Computed values

When subsurface interstitial F under the Si-terminated ZrSi2(021) surface (axes c < a < b, 1.6 F atoms/nm², most stable site 2.58 to 5.16 Å deep) is calculated with r2SCAN+rVV10 on rescaled rev-vdW-DF2 geometries (remark: the same calculation in rev-vdW-DF2 missed its lab check on pure metals), the absorption energy (F taken from gaseous HF minus ½ H2, negative if exothermic) is 1.36 eV and the energy relative to F on the surface is 2.91 eV.
We ran BEEF-vdW on rescaled rev-vdW-DF2 geometries on subsurface P interstitial in tetragonal MoSi$_2$(110), Mo/Si-terminated (1.9 P nm⁻², minimum-energy site for 2.15 Å ≤ depth ≤ 4.3 Å) (remark: the same calculation in rev-vdW-DF2 missed its lab check on pure metals; metastable, as a structure with a displaced host atom lies over 1 eV lower) and found that its absorption energy (P taken from gaseous PH3 minus 3/2 H2, negative if exothermic) is 5.26 eV and its energy relative to P on the surface is 6.97 eV.
We ran RPBE on rescaled rev-vdW-DF2 geometries on Pd(111) with subsurface interstitial H (1.7 H nm⁻², minimum-energy site for 2.15 Å ≤ depth ≤ 4.3 Å) and found that its absorption energy (H taken from gaseous ½ H2, negative if exothermic) is 0.06 eV.
When Cl at a subsurface interstitial site of the Si/Ti-terminated Ti$_5$Si$_3$(0001) surface (2.1 Cl nm⁻², minimum-energy site for 2.15 Å ≤ depth ≤ 4.3 Å) is calculated with BEEF-vdW on rescaled rev-vdW-DF2 geometries (remark: the same calculation in rev-vdW-DF2 missed its lab check on pure metals), the absorption energy (Cl taken from gaseous HCl minus ½ H2, negative if exothermic) is -0.45 eV and the energy relative to Cl on the surface is 2.16 eV.
When CsCl-type RuSi(110), Ru/Si termination, with F in a subsurface interstitial site (F areal density 1.4 nm⁻², energetically preferred site in the top 2.15 Å of the solid) is calculated with RPBE on rescaled rev-vdW-DF2 geometries (remark: the same calculation in rev-vdW-DF2 missed its lab check on pure metals; a host atom moved far off its site; metastable, as a structure with a displaced host atom lies lower), the absorption energy (F taken from gaseous HF minus ½ H2, negative if exothermic) is 4.61 eV and the energy relative to F on the surface is 5.33 eV.
We ran rev-vdW-DF2 on subsurface interstitial N under the Ni/Si-terminated NiSi(010) surface (axes b < a < c, 1.7 N atoms/nm², most stable site up to 2.15 Å deep) (remark: this method missed its lab check on pure metals; a host atom moved far off its site; metastable, as a structure with a displaced host atom lies lower) and found that its absorption energy (N taken from gaseous NH3 minus 3/2 H2, negative if exothermic) is 1.94 eV and its energy relative to N on the surface is 2.16 eV.
We ran RPBE on rescaled rev-vdW-DF2 geometries on subsurface interstitial F under the Al-terminated NiAl(100) surface (1.5 F atoms/nm², most stable site up to 2.15 Å deep) (remark: the same calculation in rev-vdW-DF2 missed its lab check on pure metals; the clean slab may be magnetic) and found that its absorption energy (F taken from gaseous HF minus ½ H2, negative if exothermic) is 2.09 eV.
We ran BEEF-vdW on rescaled rev-vdW-DF2 geometries on B absorbed interstitially beneath the Si-terminated (021) surface of C49 TiSi$_2$ (axes a < c < b, 1.2 B atoms/nm², most stable site 2.37 to 4.73 Å deep) (remark: the same calculation in rev-vdW-DF2 missed its lab check on pure metals; the real surface would probably be partly covered by its own adatoms; a host atom moved far off its site) and found that its absorption energy (B taken from gaseous BH3 minus 3/2 H2, negative if exothermic) is 0.41 eV and its energy relative to B on the surface is 1.02 eV.
When Ti(0001) with subsurface interstitial S (1.9 S nm⁻², minimum-energy site for 2.15 Å ≤ depth ≤ 4.3 Å) is calculated with rev-vdW-DF2 (remark: this method missed its lab check on pure metals; magnetic, but relaxed without spin), the absorption energy (S taken from gaseous H2S minus H2, negative if exothermic) is -2.36 eV and the energy relative to S on the surface is 1.10 eV.
We ran RPBE on rescaled rev-vdW-DF2 geometries on subsurface phosphorus occupying an interstitial position in Si-terminated TaSi$_2$(10-12) (1.0 P nm⁻², minimum-energy site for 2.15 Å ≤ depth ≤ 4.3 Å) (remark: the same calculation in rev-vdW-DF2 missed its lab check on pure metals; metastable, as a structure with a displaced host atom lies over 1 eV lower) and found that its absorption energy (P taken from gaseous PH3 minus 3/2 H2, negative if exothermic) is 4.02 eV and its energy relative to P on the surface is 5.11 eV.
When S at a subsurface interstitial site of FM Ni(100) (1.8 S nm⁻², minimum-energy site for 2.15 Å ≤ depth ≤ 4.3 Å) is calculated with r2SCAN+rVV10 on rescaled rev-vdW-DF2 geometries (remark: the same calculation in rev-vdW-DF2 missed its lab check on pure metals; a host atom moved far off its site), the absorption energy (S taken from gaseous H2S minus H2, negative if exothermic) is 1.46 eV and the energy relative to S on the surface is 4.39 eV.
When W(100) with subsurface interstitial O (O areal density 1.2 nm⁻², energetically preferred site in the top 2.15 Å of the solid) is calculated with BEEF-vdW on rescaled rev-vdW-DF2 geometries (remark: the same calculation in rev-vdW-DF2 missed its lab check on pure metals), the absorption energy (O taken from gaseous H2O minus H2, negative if exothermic) is 2.64 eV and the energy relative to O on the surface is 4.38 eV.
We ran rev-vdW-DF2 on Ru(10-11) with subsurface interstitial F (1.5 F nm⁻², minimum-energy site for 2.15 Å ≤ depth ≤ 4.3 Å) (remark: this method missed its lab check on pure metals; metastable, as a structure with a displaced host atom lies lower) and found that its absorption energy (F taken from gaseous HF minus ½ H2, negative if exothermic) is 5.66 eV and its energy relative to F on the surface is 6.26 eV.
We ran BEEF-vdW on rescaled rev-vdW-DF2 geometries on Ir(100) with subsurface interstitial O (O areal density 1.7 nm⁻², energetically preferred site in the top 2.15 Å of the solid) (remark: the same calculation in rev-vdW-DF2 missed its lab check on pure metals; the real surface reconstructs, unlike this one) and found that its absorption energy (O taken from gaseous H2O minus H2, negative if exothermic) is 3.74 eV and its energy relative to O on the surface is 3.20 eV.
When Si in a subsurface interstitial site below the N-terminated (10-11) face of TaN in the ε phase (1.2 Si nm⁻², minimum-energy site for 2.15 Å ≤ depth ≤ 4.3 Å) is calculated with BEEF-vdW on rescaled rev-vdW-DF2 geometries (remark: the same calculation in rev-vdW-DF2 missed its lab check on pure metals; a host atom moved far off its site; metastable, as a structure with a displaced host atom lies over 1 eV lower), the absorption energy (Si taken from solid Si, negative if exothermic) is 7.47 eV and the energy relative to Si on the surface is 7.78 eV.
When subsurface interstitial S under the Ni-terminated δ-Ni$_2$Si(100) surface (a, b, c labelled so that b < a < c, 1.9 S atoms per square nanometre, most stable site no deeper than 2.15 Å) is calculated with RPBE on rescaled rev-vdW-DF2 geometries (remark: the same calculation in rev-vdW-DF2 missed its lab check on pure metals; the clean slab may be magnetic; a host atom moved far off its site), the absorption energy (S taken from gaseous H2S minus H2, negative if exothermic) is 1.59 eV.